Relaxed structures from a DFT study of Mn on Al's site in Al7BN8 (Cm)

They can include metastable forms and reference structures, such as a clean host or a free molecule. Learned potentials proposed many of the starting structures, and made any amorphous part.

A periodic cell (Al41B6MnN48, charge -1, atomic moments summing to 4.5 μB), relaxed in r2SCAN with forces of up to 0.23 eV/Å left:
96
Lattice="9.7657 0 0.0055 4.8829 -9.1373 0.0027 -0.0177 0 -10.5579" pbc="T T T"
Al 4.866 -3.044 -10.553
Al 4.988 -6.093 -10.541
N 12.871 -6.08 -10.544
N 8.015 -3.027 -10.539
Al 9.889 -3.047 -10.533
Al 5.013 -0.005 -10.538
Al 7.371 -4.536 -9.67
N 5.324 -7.641 -9.631
Mn 7.393 -7.573 -9.59
N 10.38 -7.588 -9.628
Al 12.277 -7.582 -9.641
Al 2.479 -4.605 -9.649
N 10.366 -4.596 -9.632
N 5.486 -4.544 -9.639
N 5.503 -1.556 -9.63
Al 7.374 -1.552 -9.645
Al 2.497 -1.481 -9.647
N 10.377 -1.5 -9.633
Al 4.936 -7.612 -7.851
Al 4.951 -4.593 -7.863
Al 9.831 -4.565 -7.857
Al 4.953 -1.523 -7.859
Al 9.846 -1.53 -7.855
Al 9.836 -7.649 -7.839
N 12.78 -7.492 -7.773
N 3.03 -4.706 -7.801
N 7.915 -4.452 -7.804
N 7.927 -1.654 -7.802
N 3.042 -1.416 -7.794
N 7.962 -7.795 -7.609
B 7.357 -9.123 -6.955
N 5.538 -6.098 -6.99
Al 7.382 -6.116 -6.97
N 10.58 -6.094 -7.009
B 12.212 -6.105 -6.995
Al 2.5 -3.053 -6.988
N 5.704 -3.058 -7.019
B 7.34 -3.061 -7.008
N 10.424 -3.052 -6.995
N 0.822 -0.003 -7.003
N 5.552 -0.026 -6.98
Al 7.385 -0.012 -6.975
N 12.747 -6.099 -5.39
N 7.865 -3.047 -5.412
Al 4.88 -6.098 -5.276
Al 9.889 -6.097 -5.255
N 3.135 -3.055 -5.26
Al 5.011 -3.05 -5.262
Al 9.762 -3.052 -5.28
Al 0.134 -0.006 -5.254
N 2.981 -0.028 -5.345
Al 4.876 -0.011 -5.269
N 8.015 -6.083 -5.236
N 8.022 -0.008 -5.247
Al 12.264 -7.652 -4.362
N 5.498 -7.593 -4.354
Al 7.382 -7.586 -4.358
N 10.383 -7.645 -4.359
N 5.491 -4.595 -4.361
Al 7.372 -4.59 -4.379
Al 2.499 -4.545 -4.372
N 10.386 -4.547 -4.362
Al 2.491 -1.575 -4.355
N 10.375 -1.56 -4.351
N 5.502 -1.509 -4.353
Al 7.381 -1.499 -4.365
Al 4.965 -7.622 -2.573
Al 9.838 -7.606 -2.58
N 7.926 -4.655 -2.564
Al 4.959 -4.556 -2.58
Al 9.837 -4.576 -2.585
Al 4.953 -1.536 -2.574
Al 9.845 -1.513 -2.572
N 12.812 -7.742 -2.522
N 7.928 -7.486 -2.53
N 3.045 -4.449 -2.532
N 3.037 -1.669 -2.528
N 7.929 -1.396 -2.525
Al 7.395 -9.134 -1.698
N 5.707 -6.082 -1.744
B 7.356 -6.053 -1.725
N 10.435 -6.091 -1.734
Al 12.27 -6.092 -1.708
B 2.462 -3.045 -1.718
N 5.548 -3.045 -1.713
Al 7.391 -3.04 -1.705
N 10.594 -3.048 -1.734
N 0.666 -0.002 -1.72
N 5.718 0 -1.747
B 7.341 -0.005 -1.722
N 7.905 -5.963 -0.246
N 2.985 -3.062 -0.122
N 7.859 -0.01 -0.133
Al 9.767 -6.093 -0.013
N 3.196 -0.084 -0.031
Al 9.763 -0.003 0.004

A periodic cell (Al41B6MnN48, charge +1, atomic moments summing to 2.8 μB), relaxed in r2SCAN with forces of up to 0.18 eV/Å left:
96
Lattice="9.7657 0 0.0055 4.8829 -9.1373 0.0027 -0.0177 0 -10.5579" pbc="T T T"
Al 4.866 -3.05 -10.552
Al 5.027 -0.005 -10.554
Al 5.029 -6.076 -10.547
N 12.921 -6.104 -10.532
Al 9.886 -3.054 -10.532
N 8.011 -3.04 -10.532
Mn 7.456 -7.579 -9.668
N 10.413 -7.596 -9.671
N 5.555 -7.638 -9.625
Al 12.284 -7.595 -9.648
Al 2.49 -4.619 -9.643
N 10.365 -4.606 -9.629
N 5.502 -4.545 -9.63
Al 7.374 -4.514 -9.625
Al 7.361 -1.551 -9.643
Al 2.469 -1.502 -9.632
N 5.465 -1.546 -9.626
N 10.367 -1.505 -9.618
N 8.032 -7.291 -8.001
Al 9.886 -7.547 -7.898
Al 4.953 -4.576 -7.855
Al 9.789 -1.569 -7.858
Al 5.018 -7.614 -7.821
N 12.85 -7.504 -7.803
N 3.046 -4.712 -7.803
Al 9.825 -4.559 -7.85
N 7.91 -4.34 -7.784
N 7.89 -1.621 -7.794
Al 4.947 -1.498 -7.843
N 2.998 -1.42 -7.741
N 10.387 -9.091 -7.017
Al 12.246 -9.117 -6.982
N 5.547 -6.079 -6.976
N 10.629 -6.07 -7.009
B 12.245 -6.082 -6.984
Al 7.375 -5.944 -6.966
Al 2.482 -3.12 -6.96
N 10.414 -3.054 -6.982
N 5.685 -3.029 -7.01
B 7.327 -3.012 -7
N 0.838 -0.072 -6.973
B 2.314 -0.401 -6.784
N 12.75 -6.102 -5.388
N 7.851 -3.041 -5.39
N 2.95 -0.072 -5.415
Al 4.876 -6.094 -5.266
N 8.019 -6.091 -5.256
Al 9.898 -6.096 -5.263
Al 5.007 -3.056 -5.25
Al 9.747 -3.058 -5.265
Al 4.874 -0.01 -5.294
N 7.992 -0.007 -5.255
N 3.128 -3.073 -5.245
Al 0.087 -0.019 -5.219
N 10.36 -7.653 -4.368
Al 12.245 -7.653 -4.364
N 5.491 -7.604 -4.363
Al 7.364 -7.591 -4.394
Al 2.491 -4.56 -4.352
N 5.498 -4.6 -4.351
Al 7.378 -4.599 -4.357
N 10.378 -4.553 -4.353
N 5.48 -1.499 -4.362
Al 7.361 -1.498 -4.361
Al 2.481 -1.618 -4.319
N 10.371 -1.564 -4.338
Al 4.952 -7.634 -2.583
Al 9.838 -7.613 -2.589
N 7.918 -7.502 -2.55
Al 4.955 -4.559 -2.576
Al 9.844 -4.587 -2.578
Al 4.96 -1.543 -2.578
Al 9.83 -1.525 -2.563
N 12.803 -7.754 -2.524
N 7.924 -4.702 -2.522
N 3.04 -4.453 -2.51
N 3.042 -1.671 -2.51
N 7.918 -1.403 -2.519
N 5.713 -6.101 -1.751
B 7.338 -6.098 -1.772
N 10.437 -6.102 -1.726
Al 12.279 -6.107 -1.699
B 2.455 -3.061 -1.71
N 5.545 -3.052 -1.709
Al 7.384 -3.052 -1.698
N 10.593 -3.055 -1.727
N 0.664 -0.006 -1.721
Al 2.499 -0.009 -1.734
N 5.716 -0.006 -1.748
B 7.348 -0.007 -1.732
N 7.877 -6.061 -0.197
N 2.984 -3.056 -0.102
N 7.893 -0.006 -0.118
Al 9.807 -6.097 -0.011
Al 0.025 -0.02 -0.006
N 3.151 -0.036 -0.017

A periodic cell (Al41B6MnN48, charge +3, atomic moments summing to 1 μB), relaxed in r2SCAN with forces of up to 0.14 eV/Å left:
96
Lattice="9.7657 0 0.0055 4.8829 -9.1373 0.0027 -0.0177 0 -10.5579" pbc="T T T"
Al 9.972 -9.119 -10.533
N 7.995 -9.043 -10.48
Al 9.85 -6.096 -10.515
N 12.968 -6.099 -10.544
N 8.019 -3.062 -10.545
Al 9.9 -3.055 -10.531
N 7.927 -6.128 -10.366
Al 7.364 -1.558 -9.652
N 5.637 -7.618 -9.625
Mn 7.439 -7.577 -9.607
N 10.467 -7.592 -9.647
Al 12.327 -7.59 -9.648
Al 2.524 -4.609 -9.64
N 10.402 -4.59 -9.619
N 5.504 -4.533 -9.642
Al 7.363 -4.46 -9.558
Al 2.47 -1.505 -9.589
N 5.461 -1.538 -9.633
N 10.372 -1.49 -9.617
N 8.033 -7.453 -8.017
Al 9.966 -7.588 -7.884
Al 4.948 -4.589 -7.858
Al 9.788 -1.587 -7.853
Al 5.001 -7.645 -7.795
N 12.864 -7.536 -7.813
N 3.049 -4.729 -7.793
Al 9.852 -4.559 -7.845
N 7.933 -4.374 -7.771
N 7.891 -1.656 -7.805
Al 4.956 -1.518 -7.841
N 3.007 -1.437 -7.734
N 10.403 -9.123 -7.005
N 5.556 -6.104 -7
N 10.624 -6.082 -7.01
B 12.245 -6.074 -6.974
Al 7.373 -5.976 -6.994
N 10.423 -3.059 -6.975
N 5.692 -3.05 -7.015
B 7.329 -3.02 -6.987
N 0.843 -0.088 -6.978
Al 7.377 -0.013 -6.987
Al 2.488 -3.133 -6.948
B 2.314 -0.435 -6.779
N 12.739 -6.107 -5.399
N 7.854 -3.038 -5.404
N 2.953 -0.089 -5.424
Al 4.864 -6.103 -5.284
N 8.018 -6.12 -5.3
Al 9.899 -6.106 -5.266
Al 4.998 -3.058 -5.258
Al 9.753 -3.059 -5.261
Al 4.878 -0.027 -5.287
N 7.989 -0.02 -5.257
N 3.122 -3.074 -5.231
Al 0.077 -0.038 -5.223
Al 7.347 -7.623 -4.467
N 10.35 -7.659 -4.37
Al 12.235 -7.662 -4.379
N 5.483 -7.615 -4.384
Al 2.478 -4.563 -4.356
N 5.496 -4.609 -4.377
Al 7.369 -4.597 -4.436
N 10.364 -4.565 -4.353
N 5.476 -1.512 -4.356
Al 7.356 -1.503 -4.358
Al 2.479 -1.62 -4.303
N 10.372 -1.567 -4.33
Al 4.918 -7.653 -2.617
Al 9.846 -7.595 -2.596
N 7.892 -7.456 -2.594
N 7.894 -4.752 -2.567
Al 9.845 -4.595 -2.581
Al 4.925 -4.529 -2.616
Al 4.959 -1.536 -2.574
Al 9.826 -1.528 -2.564
N 12.785 -7.755 -2.53
N 3.022 -4.442 -2.508
N 3.038 -1.628 -2.473
N 7.913 -1.406 -2.513
B 7.226 -6.101 -2.189
N 5.74 -6.098 -1.826
N 5.541 -9.127 -1.714
Al 7.364 -9.099 -1.734
N 10.574 -9.131 -1.741
N 10.416 -6.098 -1.696
Al 12.272 -6.103 -1.698
N 5.537 -3.057 -1.718
Al 7.368 -3.065 -1.707
N 10.581 -3.054 -1.726
B 2.443 -3.047 -1.7
B 7.344 -0.006 -1.746
N 2.982 -3.021 -0.099
N 7.893 -0.009 -0.123
Al 5.09 -6.045 -0.038
Al 4.879 -3.035 -0.006
Al 9.774 -0.038 -0.013

A periodic cell (Al41B6MnN48, charge +4), relaxed in r2SCAN with forces of up to 0.22 eV/Å left:
96
Lattice="9.7657 0 0.0055 4.8829 -9.1373 0.0027 -0.0177 0 -10.5579" pbc="T T T"
N 12.908 -6.096 -10.518
N 8.016 -3.07 -10.538
Al 9.891 -3.065 -10.55
N 3.13 -0.005 -10.534
Al 5.006 -0.017 -10.548
Al 12.228 -7.63 -9.818
Al 7.342 -1.593 -9.686
N 5.512 -7.675 -9.556
Al 7.497 -7.663 -9.623
N 10.391 -7.591 -9.627
Al 2.46 -4.605 -9.633
N 5.468 -4.552 -9.614
N 10.356 -4.599 -9.611
Al 7.356 -4.542 -9.647
N 5.479 -1.559 -9.643
Al 2.501 -1.488 -9.649
N 10.382 -1.504 -9.627
N 13.028 -7.83 -8.036
Mn 4.919 -7.704 -7.921
Al 4.909 -4.56 -7.867
Al 9.795 -4.527 -7.856
Al 9.733 -1.629 -7.926
Al 5.027 -1.528 -7.866
N 8.018 -7.767 -7.766
Al 9.957 -7.581 -7.838
N 7.874 -4.491 -7.784
N 7.866 -1.746 -7.818
N 3.085 -1.321 -7.772
N 2.995 -4.653 -7.725
N 5.386 -9.059 -7.093
N 5.456 -6.234 -7.069
B 7.84 -9.123 -6.987
N 10.474 -9.123 -6.991
Al 7.41 -6.139 -6.978
N 10.623 -6.011 -6.961
N 5.685 -3.087 -6.995
B 7.312 -3.103 -6.973
N 10.415 -3.014 -6.987
Al 7.403 -0.151 -6.961
Al 2.487 -2.941 -6.941
B 12.08 -5.646 -6.747
N 7.91 -9.118 -5.454
N 12.715 -6.013 -5.404
N 7.85 -3.048 -5.402
N 7.983 -6.087 -5.261
Al 9.747 -3.028 -5.26
Al 4.936 -9.121 -5.173
Al 9.838 -9.126 -5.243
N 12.86 -9.122 -5.244
Al 4.841 -6.089 -5.24
Al 9.851 -6.063 -5.203
N 3.126 -3.017 -5.238
Al 4.997 -3.042 -5.235
N 5.495 -7.581 -4.374
Al 7.386 -7.572 -4.358
Al 12.224 -7.618 -4.355
N 5.485 -4.605 -4.373
Al 7.367 -4.595 -4.353
Al 2.51 -1.531 -4.353
N 10.393 -1.517 -4.374
N 10.363 -7.609 -4.346
Al 2.472 -4.46 -4.294
N 10.365 -4.518 -4.338
N 5.493 -1.498 -4.348
Al 7.365 -1.509 -4.343
Al 4.947 -7.621 -2.575
Al 9.838 -7.598 -2.559
Al 4.962 -4.553 -2.576
Al 9.823 -4.576 -2.559
Al 4.953 -1.537 -2.565
Al 9.85 -1.515 -2.58
N 12.802 -7.727 -2.531
N 7.92 -7.489 -2.521
N 7.91 -4.717 -2.514
N 3.046 -4.424 -2.493
N 3.038 -1.639 -2.513
N 7.931 -1.402 -2.527
B 7.339 -0.021 -1.761
N 5.552 -9.126 -1.717
Al 7.393 -9.132 -1.703
N 10.599 -9.136 -1.737
N 5.711 -6.104 -1.73
B 7.34 -6.101 -1.737
N 10.428 -6.085 -1.697
Al 12.268 -6.074 -1.709
Al 7.385 -3.059 -1.705
B 2.452 -3.041 -1.711
N 5.547 -3.05 -1.711
N 10.595 -3.039 -1.736
N 7.877 -0.043 -0.166
N 7.85 -6.113 -0.095
N 2.975 -3.053 -0.09
Al 9.767 -6.081 0.005
Al 5.019 -6.048 -0.004
Al 4.869 -3.051 -0.008
Al 9.75 -0.084 -0.042

A periodic cell (Al41B6MnN48, charge +2, atomic moments summing to 1.9 μB), relaxed in r2SCAN with forces of up to 0.17 eV/Å left:
96
Lattice="9.7657 0 0.0055 4.8829 -9.1373 0.0027 -0.0177 0 -10.5579" pbc="T T T"
Al 5.002 -6.064 -10.545
Al 9.764 -6.09 -10.547
N 12.9 -6.105 -10.51
N 8.01 -3.067 -10.538
Al 9.885 -3.053 -10.539
N 3.143 -0.005 -10.534
Al 5.018 -0.01 -10.539
Al 12.275 -7.654 -9.751
Al 7.362 -1.583 -9.663
N 5.547 -7.655 -9.631
Al 7.463 -7.647 -9.646
N 10.41 -7.591 -9.614
Al 2.466 -4.61 -9.633
N 10.362 -4.594 -9.615
N 5.466 -4.543 -9.62
Al 7.357 -4.545 -9.649
N 5.49 -1.554 -9.633
Al 2.492 -1.489 -9.647
N 10.37 -1.5 -9.63
N 13.078 -7.94 -8.04
Mn 5.004 -7.694 -7.91
Al 4.922 -4.566 -7.861
Al 9.793 -4.519 -7.86
Al 9.791 -1.566 -7.884
Al 4.97 -1.509 -7.86
N 7.957 -7.737 -7.789
Al 9.892 -7.602 -7.837
N 7.885 -4.476 -7.794
N 7.895 -1.749 -7.799
N 3.05 -1.36 -7.792
N 2.994 -4.665 -7.727
N 5.734 -9.135 -7.037
B 7.424 -9.129 -6.998
N 10.463 -9.124 -6.993
N 5.492 -6.165 -7.037
Al 7.397 -6.114 -6.984
N 10.612 -6.017 -6.967
N 5.682 -3.069 -7.005
B 7.322 -3.08 -6.994
N 10.412 -3.024 -6.979
Al 7.405 -0.141 -6.97
Al 2.482 -2.957 -6.949
B 12.074 -5.662 -6.754
N 7.865 -9.121 -5.413
N 12.709 -6.014 -5.401
N 7.848 -3.05 -5.397
Al 9.772 -9.128 -5.271
N 12.897 -9.127 -5.256
Al 4.847 -6.088 -5.261
N 7.986 -6.085 -5.257
Al 9.743 -3.031 -5.259
Al 4.993 -9.121 -5.226
Al 9.852 -6.071 -5.207
N 3.123 -3.021 -5.237
Al 4.999 -3.036 -5.245
N 5.481 -7.573 -4.365
Al 7.369 -7.574 -4.355
N 10.364 -7.623 -4.356
Al 12.232 -7.635 -4.37
N 5.48 -4.598 -4.369
Al 7.364 -4.593 -4.357
Al 2.496 -1.53 -4.351
N 5.49 -1.488 -4.357
Al 7.369 -1.494 -4.359
N 10.381 -1.529 -4.361
Al 2.473 -4.47 -4.298
N 10.363 -4.524 -4.334
Al 4.946 -7.621 -2.578
Al 9.841 -7.602 -2.567
Al 4.959 -4.557 -2.573
Al 9.824 -4.577 -2.556
Al 4.952 -1.533 -2.574
Al 9.841 -1.509 -2.576
N 12.801 -7.728 -2.538
N 7.922 -7.487 -2.52
N 7.91 -4.707 -2.517
N 3.043 -4.433 -2.493
N 3.035 -1.646 -2.511
N 7.923 -1.406 -2.536
N 5.551 -9.127 -1.717
Al 7.393 -9.133 -1.698
N 5.71 -6.098 -1.728
B 7.344 -6.098 -1.726
N 10.431 -6.089 -1.702
Al 12.271 -6.088 -1.697
Al 7.384 -3.051 -1.705
B 2.453 -3.041 -1.707
N 5.544 -3.046 -1.714
N 10.592 -3.04 -1.73
N 5.711 -0.001 -1.742
B 7.339 -0.031 -1.748
N 7.874 -0.046 -0.185
N 7.876 -6.098 -0.112
N 2.978 -3.054 -0.094
Al 4.875 -3.042 -0.002
Al 9.757 -0.045 -0.021

A periodic cell (Al41B6MnN48, atomic moments summing to 3.7 μB), relaxed in r2SCAN with forces of up to 0.26 eV/Å left:
96
Lattice="9.7657 0 0.0055 4.8829 -9.1373 0.0027 -0.0177 0 -10.5579" pbc="T T T"
Al 4.994 -6.096 -10.539
N 12.887 -6.085 -10.541
Al 4.868 -3.051 -10.548
N 8.008 -3.052 -10.529
Al 9.886 -3.057 -10.534
N 3.129 -0.012 -10.535
Al 5.002 -0.007 -10.538
N 5.481 -7.68 -9.705
Al 12.235 -7.572 -9.672
Al 7.367 -7.667 -9.636
N 10.36 -7.593 -9.642
Al 2.479 -4.602 -9.646
N 5.48 -4.554 -9.626
N 10.363 -4.603 -9.631
Al 7.361 -4.542 -9.639
N 5.493 -1.552 -9.635
Al 7.37 -1.558 -9.646
Al 2.493 -1.499 -9.644
N 10.377 -1.511 -9.638
Al 9.835 -7.615 -7.858
Al 9.819 -4.552 -7.854
Al 4.967 -1.511 -7.856
Al 9.849 -1.535 -7.861
N 7.923 -7.746 -7.793
Mn 4.904 -7.63 -7.845
N 12.714 -7.407 -7.82
N 3.02 -4.683 -7.8
Al 4.935 -4.578 -7.848
N 7.902 -4.444 -7.791
N 7.927 -1.631 -7.803
N 3.061 -1.407 -7.8
N 10.429 -9.127 -6.992
Al 12.264 -9.125 -6.981
Al 7.38 -6.107 -6.965
N 10.562 -6.074 -7.006
B 12.188 -6.065 -7.005
B 7.332 -3.052 -6.989
Al 2.5 -3.039 -6.979
N 5.709 -3.042 -7.009
N 10.423 -3.047 -6.992
N 0.906 -0.045 -6.994
B 2.491 -0.021 -6.989
N 5.534 -6.056 -6.927
N 12.734 -6.083 -5.386
N 7.865 -3.044 -5.397
N 3.006 -0.003 -5.384
Al 5.036 -9.131 -5.252
Al 9.776 -9.133 -5.268
N 12.919 -9.125 -5.263
N 3.14 -3.044 -5.254
Al 9.764 -3.045 -5.276
Al 4.864 -6.083 -5.237
N 8.02 -6.092 -5.241
Al 9.893 -6.087 -5.247
Al 5.017 -3.043 -5.25
Al 7.385 -7.585 -4.357
Al 12.263 -7.641 -4.362
Al 7.38 -4.599 -4.359
Al 2.493 -4.531 -4.364
Al 2.504 -1.555 -4.364
N 10.386 -1.551 -4.357
N 5.51 -1.493 -4.355
Al 7.389 -1.486 -4.371
N 5.503 -7.586 -4.344
N 10.385 -7.635 -4.349
N 5.5 -4.582 -4.338
N 10.379 -4.538 -4.349
Al 4.958 -7.632 -2.571
Al 9.84 -7.605 -2.573
Al 4.958 -4.553 -2.567
Al 9.838 -4.581 -2.574
Al 4.962 -1.537 -2.577
Al 9.844 -1.522 -2.583
N 12.805 -7.743 -2.516
N 7.924 -7.492 -2.512
N 7.922 -4.698 -2.513
N 3.041 -4.443 -2.521
N 3.045 -1.655 -2.521
N 7.926 -1.401 -2.523
N 5.708 -6.093 -1.736
B 7.337 -6.098 -1.713
N 10.425 -6.092 -1.712
Al 12.266 -6.089 -1.705
B 2.461 -3.052 -1.719
N 5.548 -3.044 -1.705
Al 7.388 -3.048 -1.698
N 10.594 -3.05 -1.733
N 0.667 -0.014 -1.732
Al 2.506 -0.007 -1.702
N 5.711 -0.001 -1.739
B 7.338 -0.003 -1.723
N 7.857 -6.101 -0.11
N 2.988 -3.053 -0.12
N 7.865 -0.005 -0.121
Al 9.757 -6.097 0.003
Al 9.761 -0.034 -0.02

A periodic cell (Al41B6MnN48, charge -2, atomic moments summing to 3.9 μB), relaxed in r2SCAN with forces of up to 0.34 eV/Å left:
96
Lattice="9.7657 0 0.0055 4.8829 -9.1373 0.0027 -0.0177 0 -10.5579" pbc="T T T"
Al 14.622 -9.131 -10.502
Al 5.012 -6.096 -10.532
N 12.894 -6.092 -10.532
Al 4.875 -3.042 -10.549
N 8.011 -3.047 -10.537
Al 9.89 -3.048 -10.525
N 3.145 -0.011 -10.529
Al 5.016 -0.002 -10.539
N 5.551 -7.627 -9.744
N 10.369 -7.59 -9.654
Al 7.379 -7.654 -9.62
Al 12.266 -7.592 -9.617
Al 2.485 -4.604 -9.635
N 10.369 -4.598 -9.632
N 5.482 -4.538 -9.638
Al 7.362 -4.541 -9.638
Al 2.496 -1.493 -9.628
N 5.51 -1.547 -9.646
Al 7.396 -1.544 -9.627
N 10.39 -1.519 -9.64
Mn 4.763 -7.798 -7.86
Al 9.796 -4.52 -7.853
Al 4.994 -1.521 -7.856
Al 9.777 -1.433 -7.864
N 7.965 -7.762 -7.784
Al 9.896 -7.611 -7.845
N 12.541 -7.324 -7.761
N 3.007 -4.644 -7.8
Al 4.929 -4.612 -7.847
N 7.896 -4.48 -7.804
N 7.861 -1.772 -7.771
N 3.095 -1.413 -7.806
Al 12.34 -9.115 -7.067
N 5.541 -6.065 -6.965
Al 7.354 -6.136 -6.982
N 10.513 -6.021 -6.986
B 12.144 -6.041 -7.004
N 5.682 -3.069 -7.008
B 7.309 -3.08 -7.014
Al 2.478 -3.011 -6.988
N 10.399 -3.007 -7.007
B 2.508 -0.021 -6.982
N 5.579 -0.01 -6.996
N 0.976 -0.111 -6.926
N 12.731 -6.064 -5.371
N 7.862 -3.067 -5.383
Al 5.041 -9.136 -5.266
N 12.92 -9.136 -5.278
Al 4.872 -6.099 -5.292
Al 5.005 -3.053 -5.262
N 3.125 -3.037 -5.251
Al 9.761 -3.034 -5.286
N 3.046 -0.004 -5.35
Al 4.924 0 -5.283
N 8.005 -6.099 -5.237
Al 9.873 -6.077 -5.243
Al 7.385 -7.594 -4.358
N 10.396 -7.628 -4.354
Al 12.277 -7.639 -4.389
Al 7.365 -4.605 -4.365
Al 2.493 -4.53 -4.362
Al 2.502 -1.547 -4.36
N 5.515 -1.507 -4.357
Al 7.396 -1.495 -4.394
N 5.504 -7.591 -4.339
N 5.486 -4.59 -4.343
N 10.376 -4.531 -4.344
N 10.386 -1.553 -4.332
Al 4.963 -7.633 -2.566
Al 9.844 -7.603 -2.581
Al 4.957 -4.555 -2.575
Al 9.839 -4.575 -2.574
Al 4.962 -1.533 -2.585
Al 9.84 -1.513 -2.567
N 12.809 -7.735 -2.533
N 7.927 -7.492 -2.507
N 7.924 -4.694 -2.516
N 3.04 -4.438 -2.513
N 3.046 -1.65 -2.512
N 7.925 -1.407 -2.538
N 10.588 -9.136 -1.749
N 5.713 -6.08 -1.745
B 7.344 -6.091 -1.706
N 10.433 -6.089 -1.718
Al 12.275 -6.098 -1.697
B 2.464 -3.051 -1.708
N 10.594 -3.05 -1.726
N 5.548 -3.041 -1.713
Al 7.389 -3.043 -1.703
N 0.659 -0.012 -1.706
Al 2.499 -0.002 -1.683
B 7.344 -0.002 -1.724
N 7.854 -0.005 -0.176
N 7.885 -6.083 -0.122
N 2.995 -3.05 -0.12
Al 9.775 -6.094 0.005

A periodic cell (Al41B6MnN48, charge -4, atomic moments summing to 3.6 μB), relaxed in r2SCAN with forces of up to 0.18 eV/Å left:
96
Lattice="9.7657 0 0.0055 4.8829 -9.1373 0.0027 -0.0177 0 -10.5579" pbc="T T T"
Al 14.582 -9.109 -10.479
Al 5.006 -6.12 -10.513
Al 9.772 -6.093 -10.545
N 12.892 -6.134 -10.512
Al 4.882 -3.04 -10.538
N 8.001 -2.999 -10.511
Al 9.873 -3.027 -10.508
N 3.163 -0.016 -10.537
Al 5.045 -0.002 -10.547
N 5.606 -7.631 -9.759
N 10.375 -7.588 -9.668
N 5.509 -1.549 -9.652
Al 7.413 -7.651 -9.619
Al 2.489 -4.637 -9.623
N 10.369 -4.588 -9.629
N 5.481 -4.544 -9.637
Al 7.364 -4.511 -9.632
Al 2.506 -1.492 -9.621
N 10.403 -1.51 -9.631
Al 7.423 -1.389 -9.554
Al 12.323 -7.737 -9.532
Mn 4.724 -7.874 -7.863
Al 5.04 -1.523 -7.854
N 8.02 -7.761 -7.783
Al 9.979 -7.609 -7.845
N 3.006 -4.597 -7.793
Al 4.922 -4.633 -7.844
N 7.896 -4.526 -7.801
Al 9.789 -4.504 -7.848
N 3.136 -1.409 -7.809
Al 9.736 -1.395 -7.849
N 12.519 -7.23 -7.716
N 7.852 -1.885 -7.722
Al 12.414 -9.108 -7.167
Al 7.345 -6.166 -6.986
N 5.533 -6.085 -6.967
N 10.5 -5.984 -6.962
B 12.134 -6.007 -6.989
N 5.672 -3.099 -6.999
B 7.313 -3.123 -7.013
Al 2.473 -2.979 -6.991
N 10.394 -2.993 -6.999
B 2.544 -0.013 -7.006
N 5.601 -0.017 -6.982
N 1.049 -0.115 -6.946
Al 4.98 -9.115 -5.355
N 7.854 -3.106 -5.358
N 7.958 -9.135 -5.331
Al 4.858 -6.112 -5.302
N 12.723 -6.033 -5.34
Al 4.986 -3.067 -5.264
Al 9.748 -3.025 -5.283
Al 4.947 -0.005 -5.284
N 7.979 -0.011 -5.264
N 7.989 -6.106 -5.228
Al 9.855 -6.064 -5.234
N 3.105 -3.028 -5.241
N 5.497 -7.603 -4.356
Al 7.375 -7.608 -4.357
N 10.385 -7.614 -4.361
Al 12.265 -7.633 -4.416
Al 2.484 -1.523 -4.366
N 5.5 -1.53 -4.362
Al 7.378 -1.514 -4.417
N 10.37 -1.527 -4.359
N 5.471 -4.601 -4.336
Al 7.35 -4.619 -4.345
Al 2.483 -4.519 -4.338
N 10.366 -4.519 -4.33
N 12.809 -7.718 -2.583
Al 4.958 -7.64 -2.579
Al 9.839 -7.6 -2.59
Al 4.952 -4.559 -2.565
Al 9.834 -4.57 -2.56
Al 4.95 -1.539 -2.594
Al 9.829 -1.502 -2.587
N 7.92 -1.43 -2.587
N 7.924 -7.488 -2.503
N 7.92 -4.688 -2.498
N 3.035 -4.437 -2.491
N 3.035 -1.652 -2.513
N 5.686 -0.002 -1.791
B 7.356 -0.008 -1.793
N 5.706 -6.08 -1.74
B 7.343 -6.082 -1.692
N 10.434 -6.089 -1.718
Al 12.281 -6.126 -1.678
B 2.459 -3.052 -1.694
N 5.542 -3.041 -1.71
Al 7.389 -3.016 -1.681
N 10.582 -3.042 -1.719
N 0.653 -0.015 -1.711
Al 2.487 -0.001 -1.675
N 7.848 -0.007 -0.351
N 7.898 -6.063 -0.127
N 2.995 -3.061 -0.119
